Computed values

* Si(111), with one Cl on each top Si atom, then modified (Cl replaced by F: 2.6 per nm²), recoil ejection of SiF from the surface, kick along the outward normal to the group SiF as a whole, which has 3 Si-Si bonds to the surface and whose Si lies 2.06 Å below the highest atom, 1.15 nm² cell at 0 K, one trajectory after a recoil of 7.731 eV: r2SCAN molecular dynamics vertical displacement of SiF at 109.73 fs 3.50 Å, vertical displacement of SiF at 135.88 fs 4.03 Å